Formula	Case	Method	Remark	Chlorine–indium bond length [Å]	Cl(adsorbate)-Si(surface) bond distance [Å]	Height relative to the topmost heavy atom of the surface before adsorption [Å]
Si0.5Ge0.5(100)-(2×1):H with one H per dimer atom	Cl atom (in Cl3In; bonded to In, and to Si of the surface) of reacted InCl3 (inserted into a surface Ge-Si bond), coverage 0.82 per nm²	r2SCAN+rVV10	one random arrangement of the alloy; other products may be lower	2.74	2.12	1.9